Calculated properties

With BLYP, we obtain for orthorhombic WPt (space group Pmma) (remark: doubtful: it includes the strain energy of another functional's geometry) a ΔEf of -0.13 eV atom⁻¹.
With DFT-PBEsol, we obtain for In3GaP3Sb (space group R3m) (+3% uniaxial strain along [1-100], other dimensions held) (remark: without LO-TO splitting) a highest Γ-point phonon frequency of 336 cm-1.
With PET-MAD-S 1.6+D3(BJ) (machine-learned potential), we obtain for orthorhombic iodine trifluoride (IF3) (space group Cmc21) (at 1 GPa) (remark: doubtful: this method may have relaxed the cell to another structure than the given one) a min. optical phonon freq. at Γ (imag. as negative) of 47.32 cm-1.
Calculations on tetragonal NaLiSrSiO4 (space group I-4) (-3% biaxial strain in the (001) plane, other dimensions held) with DFT-PBEsol yield a static k value of 8.6.